DFT results

With r²SCAN, we obtain for a V_N–Cl pair near the Al2O3/Al0.25Ga0.75N(0001) heterointerface (1.5 Å deep in Al0.25Ga0.75N, interface 1, Ga-face (0001) Al0.25Ga0.75N/Al2O3) (remark: one site in one model; the defect moves or rebonds away from this site; not checked against measurements) a binding energy (positive if bound) relative to a free Cl atom (charge +2 before and after) of 2.35 eV, a binding energy (positive if bound) relative to a free Cl atom (charge +1 before and after) of 0.57 eV, a binding energy (positive if bound) relative to a free Cl atom (Fermi level at mid-gap of Al0.25Ga0.75N) of 1.93 eV and a binding energy (positive if bound) relative to a free Cl atom (Fermi level at the CBM of Al0.25Ga0.75N) of 0.74 eV.
Calculations on V_N + Cl near the Si2N2O/Si(001) interface (0.2 Å from interface 1 on the Si side) with r²SCAN (remark: one site in one model; not checked against measurements) yield a binding energy (positive if bound) relative to a free Cl atom (charge 0 before and after) of 2.00 eV, a binding energy (positive if bound) relative to a free Cl atom (Fermi level at mid-gap of Si) of 2.09 eV and a binding energy (positive if bound) relative to a free Cl atom (Fermi level at the CBM of Si) of 1.77 eV.
With r²SCAN, we obtain for a •In≡As2O dangling bond with an added Cl, near the Al2O3/InAs(001) interface with In termination (depth 0.5 Å in InAs from interface 2, between its lower cation-terminated (001) face and Al2O3) (remark: one site in one model; the site was built around H, so may be tight; a lower structure may be missing; includes a wider rearrangement of the stack; not checked against measurements) a binding energy (positive if bound) relative to a free Cl atom (charge 0 before and after) of 2.75 eV.